Simulation summary

crystal, space group, functional, calculated widest gap near the Fermi level [eV], calculated gap between filled and empty levels [eV]
GaAl5N6 (gallium aluminum nitride), "P3m1, No. 156", HSE06, 4.854, 4.854